First-principles data

Compound  Symmetry  System  Theory  Remark  Result
ZrTiC2  Pmmn  -  r2SCAN  -  density of states within about 0.2 eV of the Fermi energy 0.132 states/eV per atom
Ba2Au  R-3m  on the lattice of Ba2Pt  HSE06  -  density of states within about 0.2 eV of the Fermi energy 0.867 states/eV per atom; average Fermi velocity 4.059 10⁵ m/s
ordered Ga$_{0.5}$Al$_{0.5}$P$_{0.75}$Sb$_{0.25}$  Amm2, no. 38  -  r2SCAN  -  volumetric mass density 3.775 g cm⁻³; ⟨d$_{NN}$⟩ 2.404 Å; a-axis lattice constant 3.986 Å; b 7.986 Å; lattice constant c 11.28 Å; ⟨d$_{NN}$⟩ (P site, 4-fold coordination) 2.406 Å
ZrRh2Ag  P4/mmm  -  PET-OMat-S (machine-learned potential)  -  bulk modulus 169 GPa
BaCd$_{3}$Pt  I4mm, no. 107  lattice parameters set to BaPtIn$_{3}$ values  TM  -  density of states within about 0.2 eV of the Fermi energy 0.521 states/eV per atom
CaMgO$_{6}$SrTe  Cm, no. 8  -  PBEsol  -  average volume per atom 12.1 Å^3/atom
BaMg4Ga2Pb  P4/mmm  -  PET-OMAD-S (machine-learned potential)  without LO-TO splitting  highest optical phonon frequency at Γ 226 cm^-1
Au$_{2}$BiIn  Pm, no. 6  at 8 GPa  MACE-MPA-0 (machine-learned potential)  doubtful: it relaxed to a cell whose proportions differ from the given one's by over 8%; without LO-TO splitting  highest optical phonon frequency at Γ 141 cm^-1